Q: What does r2SCAN give for Ag on C's site in Si2CN4 [Aea2] (remark: this charge state isn't settled)?
A: The QTAIM charge of the Ag atom with the defect in the +2 charge state is 0.68 e and the QTAIM charge of the Ag atom with the defect in the 0 charge state is 0.75 e.